First-principles data

compound	symmetry	system	method	remark	result
ScAlN2	P3m1	neutral N interstitial, 36-atom cell, from the pure elements	DFT-PBEsol	-	formation energy 2.45 eV
Ga2S2Se	#9	-	PET-MAD-S 1.6 (machine-learned potential)	-	volume 22.9 Å³ per atom
InGaAlAs3	-	(11-20) film, about 8 Å thick (on the ordered crystal's own axes), with N for the outermost As	PBE+D3	-	computed smallest direct gap 0.963 eV
(0001)-oriented CoNi3 surface	#194	6.0 Å thick film	SevenNet-l3i5 (machine-learned potential)	-	surface energy 2.16 J/m²
C14 Mg2Y	-	substitutional strontium on the yttrium site, doped with 25% strontium	rSCAN	-	density of states within about 0.4 eV of the Fermi level 0.875 states/eV per atom
Ga2Al3AsSb4	#160	-	MACE-MPA-0 (machine-learned potential)	-	bulk modulus 53 GPa
(110)-oriented MnAu4 surface	#87	9.1 Å thick film	DFT (LDA)	-	computed band gap 0.00 eV
KHg2	-	thin (110)-oriented layer, approximately 9 Å thick, with Ag on the outermost Hg sites	WC	doubtful	density of states within about 0.2 eV of the Fermi level 0.413 states/eV per atom
Ga4Al2P5As	#8	-	DFT-PBEsol	-	computed widest gap near the Fermi level 1.318 eV; computed gap between filled and empty levels 1.318 eV
wurtzite InAs	P63mc	O substituting for As, under -2% of biaxial strain in the (0001) plane, 1 in 18	DFT-PBEsol	-	lattice constant a 4.213 Å; lattice constant c 7.042 Å; mean distance from the doped site to its 4 nearest neighbours 2.294 Å; change in volume per atom -1.553 %
MgZn2O3	#8	-	DFT (LDA)	-	lattice constant a 16.68 Å; lattice constant b 3.222 Å; lattice constant c 5.116 Å
HfSTe	C2/m	sheet, 2 layers	DFT (LDA)	-	work function 5.17 eV